Simulation summary

| crystal | symmetry | case | method | remark | result |
|---|---|---|---|---|---|
| PdSeO3 | - | neutral Se vacancy in a sheet, 40-atom cell | HISS | doubtful | electron affinity (EA) 4.29 eV |
| Pt$_5$S$_4$Se$_3$Te$_3$ | P3m1, #156 | neutral Te-on-Se antisite defect (Te$_{\mathrm{Se}}$) (site 1 of 3), supercell of 45 atoms | HSE06+D3(BJ) | - | density of states N(E) averaged over approximately E$_F$ ± 0.4 eV 0.153 states/eV per atom |